First-principles data

## monoclinic WCrB8 in C2/m, (100) in-plane biaxial strain of -4.5%
PET-OMat-S (machine-learned potential) results
volume per atom: 7.5 Å3/atom

## rhombohedral ordered InP0.2Sb0.8 in R3m
LDA results
volume per atom: 31.8 Å3/atom

## MgNiTi4O8 in F-43m
PBEsol results
volume per atom: 10.5 Å3/atom

## tetragonal PtZrP2 in P4/nmm
SevenNet-0 (machine-learned potential) results
volume per atom: 16.5 Å3/atom

## tetragonal PbZrO2Se in P4/mmm, external pressure of 10 GPa
MACE-MPA-0 (machine-learned potential) results
volume per atom: 17.8 Å3/atom

## cubic CuNi7 in Fm-3m
PBE results
volume per atom: 11.0 Å3/atom

## CuHf in Pm-3m
PET-OMat-S (machine-learned potential) results
volume per atom: 16.9 Å3/atom

## monoclinic FeCoB2 in P2_1/m, -0.75% uniaxial deformation along [010]
PET-OMat-S (machine-learned potential) results
volume per atom: 7.8 Å3/atom